Calculated properties

HfNi2Si2 (I4/mmm), Hf_{Ni} (q = 0), 25-atom cell | GGA-PBE | DOS within ~0.4 eV of EF 0.445 states/eV per atom